Computed values

In2Ga3AsN4 (P1), +1.6% uniaxial strain along [001]
functional: HSE06@PBE
theoretical E_g (direct): 1.106 eV

GeSi4 (C2/m)
functional: HSE06@PBE
theoretical E_g (direct): 1.481 eV

InTaCl8 (P2), keeping the LuTaCl8 lattice
functional: PW91
theoretical E_g (direct): 2.270 eV

TiPt2S2Se4, two-dimensional crystal, uniaxial strain of +1% parallel to the shortest primitive vector
functional: PBE
theoretical E_g (direct): 0.765 eV

HfTi3O8 (Cm), [001]–[010] shear strain: +1.2%
functional: HSE06
remark: doubtful: the k-points may have missed a band edge, or a crossing of bands
theoretical E_g (direct): 4.656 eV

Pb2ZrTiO6 (lead zirconate titanate 50/50) (P4mm)
functional: r²SCAN0
theoretical E_g (direct): 5.068 eV

MgZn5O6 (Cm), under biaxial strain of -2.25% in the (001) plane
functional: r²SCAN+D3(BJ)
theoretical E_g (direct): 1.522 eV

Ba2SnTiO6 (P4/mmm)
functional: GW (G0W0 from PBE)
theoretical E_g (direct): 3.087 eV

InGaTe2 (P-6m2)
functional: GW (G0W0 from PBE)
remark: doubtful: the step to a band edge, which was taken from another method's bands, may not hold here
theoretical E_g (direct): 0.786 eV

GeSi3O8 (C2/m)
functional: HSE06@PBE
theoretical E_g (direct): 6.221 eV

AlBN2 (P-4m2)
functional: r²SCAN0
theoretical E_g (direct): 5.501 eV

HfZrS3Se (P3m1), ε_biax = +3.6% in the (0001) plane, all other strains zero
functional: HSE06@PBE
theoretical E_g (direct): 2.405 eV